DFT results

Task: estimate the DFT (r2SCAN) result for the (001) surface of delta′-SrSiO3 (P21/c).
Answer: specific surface energy 0.83 J/m^2

Task: estimate the DFT (r2SCAN) result for Hf2IrMn3(21-31) surface (R-3m, #166).
Answer: specific surface energy 2.32 J/m^2

Q: What does r2SCAN+rVV10 give for P4SiSnZn2(101) surface (I-4, #82) (remark: may be polar)?
A: The specific surface energy is 1.18 J/m^2.

Q: What does DFT (r2SCAN) give for the (110) surface of MnCo (P4/mmm)?
A: The specific surface energy is 2.39 J/m^2.

Q: What does DFT (r2SCAN) give for LiPd2Tl(112) surface (I4/mmm, #139)?
A: The specific surface energy is 0.95 J/m^2.

Task: estimate the DFT (r2SCAN) result for Ca2O7Ta2(110) surface (Imma, #74).
Answer: specific surface energy 1.05 J/m^2

Q: What does DFT (r2SCAN) give for InNdZn(11-24) surface (P6_3/mmc, #194)?
A: The specific surface energy is 1.02 J/m^2.

Q: What does r2SCAN+D4 give for the (011) surface of VS2Cl2 (P-1)?
A: The specific surface energy is 0.18 J/m^2.

Task: estimate the DFT (r2SCAN) result for the (101) surface of SrRh2Ga2 (Fddd).
Answer: specific surface energy 1.16 J/m^2

Q: What does DFT (r2SCAN) give for F64GeSi15(111) surface (P-43m, #215)?
A: The specific surface energy is 0.06 J/m^2.

Task: estimate the DFT (r2SCAN) result for orthorhombic GeNi2(101) surface (spin-restricted).
Answer: specific surface energy 1.54 J/m^2

Q: What does r2SCAN+rVV10 give for the (101) surface of SrTa2O6 (Pnma)?
A: The specific surface energy is 1.28 J/m^2.

Task: estimate the DFT (r2SCAN) result for CGa24Ge5O48(100) surface (P2/m, #10).
Answer: specific surface energy 1.21 J/m^2

Task: estimate the DFT (r2SCAN) result for the (10-1) surface of Na2CrF4 (P21/c).
Answer: specific surface energy 0.31 J/m^2

Task: estimate the DFT (r2SCAN) result for Cl7SeV3(10-11) surface (P6_3mc, #186).
Answer: specific surface energy 0.28 J/m^2

Task: estimate the DFT (r2SCAN) result for I4LiY(021) surface (P2/c, #13) (remark: perhaps lowered by a distortion).
Answer: specific surface energy 0.15 J/m^2

Q: What does DFT (r2SCAN) give for Be4V(213) surface (I4/mmm, #139)?
A: The specific surface energy is 2.61 J/m^2.

Q: What does r2SCAN+rVV10 give for Bi8Ga15P8Ru(110) surface (C2, #5)?
A: The specific surface energy is 0.80 J/m^2.

Task: estimate the DFT (PBEsol) result for the (211) surface of La3MgN (Pm-3m).
Answer: specific surface energy 0.96 J/m^2

Q: What does DFT (r2SCAN) give for Pt31RhS32(110) surface (Immm, #71)?
A: The specific surface energy is 1.14 J/m^2.

Task: estimate the DFT (r2SCAN) result for HNb3Sn(131) surface (Ama2, #40).
Answer: specific surface energy 2.01 J/m^2

Task: estimate the r2SCAN+rVV10 result for PaZr2(130) surface (Cmcm, #63).
Answer: specific surface energy 1.95 J/m^2

Q: What does r2SCAN+rVV10 give for the (2-13) surface of Ti4GeSi7 (P-1)?
A: The specific surface energy is 1.79 J/m^2.

Q: What does r2SCAN+rVV10 give for Bi2OY2(201) surface (C2/m, #12)?
A: The specific surface energy is 0.75 J/m^2.